Simulation summary

formula  space group  method  remark  LaCrGe3–LaNbGe3 mixing energy (P63/mmc endmembers as reference) [meV/atom]
CrNbLa2Ge6  P-3m1  r²SCAN  doubtful: it includes the strain energy of another functional's geometry  45.46